First-principles data

## adsorbed C2 on Ni–Si-terminated NiSi(010) (lattice constants ordered b < a < c)
rev-vdW-DF2 results
remark: the surface itself rearranges
shortest bond from adsorbate C to surface Si: 1.84 Å
shortest bond from adsorbate C to surface Ni: 2.00 Å
C-C bond length within the adsorbate: 1.31 Å

## CH* on the Si-terminated hexagonal MoSi2(10-11) surface
rev-vdW-DF2 results
shortest bond from adsorbate C to surface Si: 1.92 Å
shortest bond from adsorbate C to surface Mo: 2.54 Å
C-H bond length within the adsorbate: 1.10 Å